Simulation summary

Within r2SCAN-D4/SMD//B3LYP-D4 with no outer waters, the aqueous conversion of [GeF(H2O)2]⁺ (trigonal pyramidal, singlet) to [GeF(H2O)3]⁺ (seesaw, singlet) (mass-balanced with liquid-phase water) (remark: not checked against measurements) is found to have a standard-state Gibbs free energy change (25 °C) of 1.1 kJ mol⁻¹.